Calculated properties

Crystal  Case  Method  Remark  Result
perovskite (CaTiO3)_8 cell with 1 H inserted interstitially and Ga occupying 1 of the Ti positions  lowest-energy configuration found, zero stress, space group P1, pseudocubic axes a ≤ b ≤ c, single-domain response at 0 K and constant strain  DFT (LDA)  the same calculation in r2SCAN+rVV10 missed its lab check; the cell is polar, so this may be a frozen ferroelectric's response; r2SCAN+rVV10 overestimates undoped CaTiO3's permittivity  dielectric constant along c between fields of ±1 MV/cm 117; electric polarisation induced by a 1 MV/cm field in the less polarisable sense of the c axis 9.01 μC/cm2; U_stored (1 MV/cm, E ∥ c, stiffer polarity) 4.06 J/cm³; ΔPc at 1 MV/cm (E ∥ c, softer sense) 11.56 μC/cm2; volumetric energy density stored on charging to 1 MV/cm along c with the softer bias polarity 5.42 J/cm³
rutile TiO2 with 2 Ga for Ti and 1 O vacancy in 8 formula units  lowest arrangement found, (001) film at -2% biaxial strain, space group Cm, the ideal rutile cell's axes a ≤ b, single domain at 0 K and fixed strain  DFT (LDA)  the same calculation in r2SCAN+rVV10 missed its lab check; functionals disagree on whether it's polar; undoped rutile TiO2 comes out much too soft  cross-plane relative permittivity εr from the D–E chord between ±1 MV/cm 52.0; P_ind normal to the film (E = 1 MV/cm, stiffer sense) 4.45 μC/cm2; electrostatic energy density stored at 1 MV/cm in the dielectrically stiffer direction along the film normal 2.20 J/cm³
8-formula-unit anatase TiO2 cell containing 1 Al_Ti and 1 F_O  clamped single-domain crystal at 0 K, lowest-energy atomic arrangement found, optimized at zero stress, space group Cm, referred to ideal anatase axes a ≤ b  r2SCAN+rVV10 with PBEsol's Born charges and ε∞  this method missed its lab check  ΔD/(ε0 ΔE) along a between E = ±1 MV/cm 47.5; induced polarization along the a axis at 1 MV/cm for the stiffer field polarity 4.11 μC/cm2; volumetric energy density on charging to 1 MV cm⁻¹ in the dielectrically stiffer sense along a 2.03 J/cm³; P_ind at 1 MV/cm along the more polarizable of +a and −a 4.12 μC/cm2; energy storage density at 1 MV/cm along the a axis, in the softer sense 2.05 J/cm³
LaScO3 in its perovskite form  +2% biaxial strain in the (110) film plane, Pnma symmetry, pseudocubic axes a ≤ b, one domain, cell shape and volume fixed, 0 K  DFT-PBEsol  not checked against measurements  cross-plane relative permittivity εr from the D–E chord between ±1 MV/cm 32.8; out-of-plane ΔP at 1 MV/cm 2.82 μC/cm2; stored energy density at an out-of-plane field of 1 MV/cm 1.40 J/cm³
perovskite SrHfO3 with 2 Ca for Sr in 8 formula units  one quasi-random cell, stress-free, space group P21/m, pseudocubic axes a ≤ b ≤ c, single domain at 0 K and fixed strain  DFT (LDA)  not checked against measurements  ΔD/(ε0 ΔE) along a between E = ±1 MV/cm 31.3; induced dipole moment per unit volume along a at 1 MV/cm 2.68 μC/cm2; stored energy density ∫E dP from 0 to 1 MV/cm along a 1.34 J/cm³
CaGeO3 in its perovskite form  monodomain Pnma crystal, T = 0 K, strain clamped at the stress-free state, pseudocubic axes with a ≤ b ≤ c  r2SCAN+rVV10 with PBEsol's Born charges and ε∞  not checked against measurements  ΔD/(ε0 ΔE) along a between E = ±1 MV/cm 17.8; induced dipole moment per unit volume along a at 1 MV/cm 1.49 μC/cm2; stored energy density ∫E dP from 0 to 1 MV/cm along a 0.75 J/cm³
rutile phase of TiO2  (100) film clamped to the lattice of IrO2, space group Pnn2, the ideal rutile cell's axes, single domain at 0 K and fixed strain  DFT (LDA)  the same calculation in r2SCAN+rVV10 missed its lab check; the cell is polar, so this may be a frozen ferroelectric's response; undoped rutile TiO2 comes out much too soft  cross-plane relative permittivity εr from the D–E chord between ±1 MV/cm 79.7; out-of-plane ΔP at 1 MV/cm 6.97 μC/cm2; stored energy density at an out-of-plane field of 1 MV/cm 3.47 J/cm³
TiO2/SiO2 superlattice (rutile phase, (100) stacking)  3 cation layers alternating with 3, unstressed P2/m phase, parent rutile axes, single-domain state at 0 K, strain held fixed  DFT-PBEsol  the same calculation in r2SCAN+rVV10 missed its lab check; undoped rutile TiO2 comes out much too soft  effective dielectric permittivity across the layers for a field swing of ±1 MV/cm 23.9; ΔP⊥ at an out-of-plane field of 1 MV/cm 2.03 μC/cm2; stored energy density ∫E dP from 0 to 1 MV/cm normal to the layers 1.01 J/cm³
rutile phase of TiO2  (101) film strained 25% of the way to the lattice of RuO2, space group P21/c, the ideal rutile cell's axes, single domain at 0 K and fixed strain  DFT-PBEsol  the same calculation in r2SCAN+rVV10 missed its lab check; its symmetry isn't settled; undoped rutile TiO2 comes out much too soft  cross-plane relative permittivity εr from the D–E chord between ±1 MV/cm 352; out-of-plane ΔP at 1 MV/cm 31.08 μC/cm2; stored energy density at an out-of-plane field of 1 MV/cm 10.80 J/cm³
TiO2:La (rutile, 2 La_Ti + 1 V_O in 8 f.u.)  lowest-energy ordering identified, epitaxial (110) film strained biaxially by +2%, P1, parent rutile axes with a ≤ b, single-domain state at T = 0 K, strain held fixed  r2SCAN+rVV10 with PBEsol's Born charges and ε∞  this method missed its lab check; the rutile cell is partly reconstructed; for one orientation of the dopants; undoped rutile TiO2 comes out much too soft  cross-plane relative permittivity εr from the D–E chord between ±1 MV/cm 14.0; out-of-plane ΔP at 1 MV/cm 1.15 μC/cm2; stored energy density at an out-of-plane field of 1 MV/cm 0.58 J/cm³
4-formula-unit SrTiO3 perovskite supercell with 1 Nb substituted for Ti and 1 N for O  lowest-energy configuration found, zero stress, space group P4, pseudocubic axes a ≤ b ≤ c, single-domain response at 0 K and constant strain  r2SCAN+rVV10 with PBEsol's Born charges and ε∞  this method missed its lab check; functionals disagree on whether it's polar; the cell is polar, so this may be a frozen ferroelectric's response; omits the quantum motion that keeps real SrTiO3 non-polar  ΔD/(ε0 ΔE) along a between E = ±1 MV/cm 154; induced dipole moment per unit volume along a at 1 MV/cm 13.59 μC/cm2; stored energy density ∫E dP from 0 to 1 MV/cm along a 5.38 J/cm³
TiO2 in the rutile structure with Al on 1 of the Ti sites and F on 1 of the O sites in 8 formula units  IrO2-clamped (101) epitaxial film, most stable arrangement identified, space group P1, ideal rutile axis convention, fixed-strain monodomain values at 0 K  DFT (LDA)  the same calculation in r2SCAN+rVV10 missed its lab check; for one orientation of the dopants; undoped rutile TiO2 comes out much too soft  cross-plane relative permittivity εr from the D–E chord between ±1 MV/cm 96.1; P_ind normal to the film (E = 1 MV/cm, stiffer sense) 8.20 μC/cm2; electrostatic energy density stored at 1 MV/cm in the dielectrically stiffer direction along the film normal 4.02 J/cm³
CaHfO3 in its perovskite form  film with +2% equibiaxial strain in the (001) plane, P21/m symmetry, axes apc ≤ bpc, monodomain, cell fully clamped, 0 K  DFT-PBEsol  not checked against measurements  cross-plane relative permittivity εr from the D–E chord between ±1 MV/cm 23.7; out-of-plane ΔP at 1 MV/cm 2.01 μC/cm2; stored energy density at an out-of-plane field of 1 MV/cm 1.01 J/cm³
a (001) superlattice of rutile TiO2 and SnO2  5 and 1 cation planes in turn, stress-free, space group Cmcm, the ideal rutile cell's axes a ≤ b, single domain at 0 K and fixed strain  DFT-PBEsol  the same calculation in r2SCAN+rVV10 missed its lab check; the rutile cell can't hold a distortion that may lower it; undoped rutile TiO2 comes out much too soft  effective dielectric permittivity across the layers for a field swing of ±1 MV/cm 215; ΔP⊥ at an out-of-plane field of 1 MV/cm 18.94 μC/cm2; stored energy density ∫E dP from 0 to 1 MV/cm normal to the layers 7.32 J/cm³
(La, Na) co-doped Ruddlesden-Popper Sr2TiO4 (1 La and 1 Na on Sr sites per 4 formula units)  lowest arrangement found, stress-free, space group Cm, the ideal Ruddlesden-Popper cell's axes a ≤ b, single domain at 0 K and fixed strain  r2SCAN+rVV10 with PBEsol's Born charges and ε∞  this method missed its lab check; the cell is polar, so this may be a frozen ferroelectric's response  ΔD/(ε0 ΔE) along a between E = ±1 MV/cm 93.6; induced dipole moment per unit volume along a at 1 MV/cm 8.20 μC/cm2; stored energy density ∫E dP from 0 to 1 MV/cm along a 2.63 J/cm³
PbTiO3 in its perovskite form  sp. gr. P4mm, zero-stress lattice held fixed, one domain at 0 K, pseudocubic a, b, c from shortest to longest  DFT-PBEsol  the same calculation in r2SCAN+rVV10 missed its lab check; functionals give different forms of the perovskite cell; the cell is polar, so this may be a frozen ferroelectric's response  large-signal permittivity along b over ±1 MV/cm 81.0; b-axis polarization induced by an electric field of 1 MV/cm 7.08 μC/cm2; energy stored per unit volume in a 1 MV/cm field parallel to b 3.52 J/cm³